Simulation summary

With r²SCAN+rVV10, we obtain for SrLaAgTe3 (P21/m) an elastic tensor component C11 of 47.3 GPa, an elastic tensor component C12 of 25.3 GPa, an elastic tensor component C13 of 29.4 GPa, an elastic tensor component C22 of 77.0 GPa, an elastic tensor component C23 of 23.6 GPa and an elastic tensor component C33 of 56.8 GPa.
Calculations on Rh2AuZn8 (C2/m) with r²SCAN yield a 4d-projected local density of states at the Fermi level per eV per rhodium atom of 0.29, a 5d-projected local density of states at the Fermi level per eV per gold atom of 0.048 and a 3d-projected local density of states at the Fermi level per eV per zinc atom of 0.006.
Calculations on C14 Laves phase ThMn2 (P63/mmc) with r²SCAN yield a size of the spin moment per manganese atom with spin-orbit interaction included of 3.77 Bohr magnetons and a net μ_spin (SOC) of 0.12 μB per formula unit.
With r²SCAN, we obtain for Y4AuTeS2 (P2/m) a mean atomic volume of 24.3 Å³ per atom.
Calculations on Ca2Pt8P (Amm2) with r²SCAN yield a ρ × λ (worst axis) of 37.0 ×10⁻¹⁶ Ω m².
Calculations on La3RuIn (P63/mmc) with r²SCAN yield an imaginary part of the interband dielectric function at 0.5 eV of 68, an imaginary part of the interband dielectric function at 0.75 eV of 54, an imaginary part of the interband dielectric function at 1 eV of 41, an imaginary part of the interband dielectric function at 1.25 eV of 39, an imaginary part of the interband dielectric function at 1.5 eV of 30 and an imaginary part of the interband dielectric function at 2 eV of 16.
Calculations on pyrochlore ytterbium dititanate with r²SCAN yield a mean Yb Bader volume of 12.1 Å^3, a mean Ti Bader volume of 6.7 Å^3 and a mean O Bader volume of 12.6 Å^3.
Calculations on In12Ga6Bi (P-1) with r²SCAN yield a mean atomic volume of 25.3 Å³ per atom.
Calculations on Cs2Se5 (P212121) with r²SCAN+rVV10 yield a mean Cs Bader volume of 36.7 Å^3 and a mean Se Bader volume of 33.9 Å^3.
Calculations on Pm2MnCl8 (C2/m) with r²SCAN+U+rVV10 yield an in-plane conduction-band effective mass of 1.5 m_e, an electron DOS mass mde of 1.6 m_e, a Nc at 300 K of 5.3e+19 per cm³, a CB1–CB2 separation within the CBM spin channel of 0.07 eV, an opposite-spin CB edge relative to the overall CB minimum of 0.04 eV and a mh of 10 m_e.
Calculations on CaLa3Fe (Pm-3m) with r²SCAN yield a main component Vzz of the EFG tensor at Ca of 0.00 ×10²¹ V/m², a main component Vzz of the EFG tensor at La of 4.66 ×10²¹ V/m², a La-site field-gradient asymmetry parameter of 0.00, a magnitude of CQ(La) of 23.2 MHz, a highest NQR transition frequency for La of 4.98 MHz and a main component Vzz of the EFG tensor at Fe of 0.00 ×10²¹ V/m².
With r²SCAN+rVV10, we obtain for SrSn3Sb4 (Pnma) a density of states at the Fermi energy of 0.022 per eV per atom.
With r²SCAN, we obtain for Fe2CoAuN (P4/mmm) an avg. Bader charge (Fe) of 0.90 e, an avg. Bader charge (Co) of 0.61 e, an avg. Bader charge (Au) of -0.93 e and an avg. Bader charge (N) of -1.48 e.
Calculations on osmium-189 Mössbauer spectra of CuOsCl6 (C2/m) with r²SCAN+rVV10 yield an Os IS (vs. 189Ir source) of 0.99 mm/s.
Calculations on C6H9N3S3 (P63/m) with HSE06 yield a calculated minimum direct energy gap of 4.00 eV and a calculated band-gap energy (incl. SOC) of 4.00 eV.
Calculations on Bi8Te3 (R-3m) with r²SCAN+rVV10 yield a bulk modulus K of 35 GPa.
With r²SCAN+rVV10, we obtain for Tl6SnCl8 (R-3) an electron DOS mass mde of 3.7 m_e, a Nc at 300 K of 1.8e+20 per cm³, a spacing of the two lowest CBs of 0.02 eV, a mh of 3.9 m_e, a hole density-of-states effective mass of 7.8 m_e and a hole effective density of states (Nv) at 300 K of 5.5e+20 per cm³.
With r²SCAN, we obtain for La2Ir4InGa3 (P-4m2) a 4p-projected local density of states at the Fermi level per eV per gallium atom of 0.26.
Calculations on HfCrC (P-62m) with r²SCAN yield an avg. Bader charge (Hf) of 1.56 e, an avg. Bader charge (Cr) of 0.30 e and an avg. Bader charge (C) of -1.85 e.
With r²SCAN, we obtain for CaCoGa6 (P4/mmm) a shear elastic modulus of 38.5 GPa, a modulus of elasticity of 99.7 GPa, a lateral contraction ratio ν of 0.29, a mass per unit volume of 6.11 g/cm^3, a K of 80.8 GPa and a universal anisotropy index A^U of 0.11.
With r²SCAN+U+rVV10, we obtain for RbKMnBr4 (P21/m) an electron effective mass along an axis tilted 15 degrees from [101] of 0.44 m_e, an electron effective mass along [10−1] of 0.45 m_e and an electron effective mass me* along the b direction of 0.46 m_e.
Calculations on C3H7FeN2O2S (P-1) with HSE06 yield a calculated minimum direct energy gap of 3.48 eV.
Calculations on La4AuGe (Pnma) with r²SCAN yield a density of states at the Fermi energy including spin-orbit interaction of 0.70 per eV per atom.
With r²SCAN+rVV10, we obtain for RbZrCl5 (C2/c) an occupation n_4p per Rb atom of 6.0, an occupied Rb 4p band center relative to the valence band maximum of -8.56 eV, an occupation n_4d per Zr atom of 2.4, an occupation n_3p per Cl atom of 5.4 and an occupied Cl 3p band center relative to the valence band maximum of -1.48 eV.
With r²SCAN+U, we obtain for Y2Cr2O7 (I41/a) a depth of the other spin channel's band edge below the valence band maximum of 0.79 eV and an absolute difference between majority- and minority-spin CBM energies of 1.67 eV.
With r²SCAN shifted to the HSE06 gap, we obtain for beryllium dihydroxide (Be(OH)2) (P41212) a n⊥c (λ = 589 nm) of 1.57 and a refractive index for 589 nm light polarised parallel to the c-axis of 1.56. Experiment gives Be(OH)2 (behoite (β), P212121) a refractive index of 1.544 (mean or single listed index).
With r²SCAN, we obtain for BaCeSn2S6 (Pmc21) a Sn–S nearest-neighbor distance of 2.44 Å, a Ce–S nearest-neighbor distance of 2.87 Å and a Ba–S nearest-neighbor distance of 3.14 Å.
Calculations on CoNi3As2 (Ibam) with r²SCAN yield a main component Vzz of the EFG tensor at Co of 0.45 ×10²¹ V/m², a Co-site field-gradient asymmetry parameter of 0.90, a magnitude of CQ(Co) of 4.52 MHz, a highest NQR transition frequency for Co of 0.884 MHz, a main component Vzz of the EFG tensor at As of -8.55 ×10²¹ V/m² and an As-site field-gradient asymmetry parameter of 0.13.
Calculations on LaAgAu2Al2 (P-3m1) with r²SCAN yield a ratio of absorption cross-section to particle volume for a small sphere suspended in water at wavelengths of 400 to 700 nm of 21 μm²/μm³ and a ratio of absorption cross-section to particle volume for a small sphere suspended in water at wavelengths of 700 to 1350 nm of 5.0 μm²/μm³.
With r²SCAN, we obtain for PrNi12B6 (Cmc21) (remark: 4f levels left out) a calculated VBM–CBM gap of 0.00 eV.
Calculations on AuSnSe2 (R-3m) with r²SCAN yield an imaginary part of the interband dielectric function at 3 eV of 21 and an imaginary part of the interband dielectric function at 5 eV of 4.5.
With r²SCAN+rVV10, we obtain for arsenic dioxide (AsO2) (P-1) an effective mass of electrons at an angle of 16° to the normal of the ab plane of 0.66 m_e, an electron effective mass me* (16° off the b-axis) of 1.5 m_e and a conduction-band effective mass at 2° from the a axis of 2.3 m_e.